Computed values

CuPt (P4/mmm, #123), 3 GPa by DFT (LDA) (remark: doubtful) -> density of states within about 0.2 eV of the Fermi level 0.922 states/eV per atom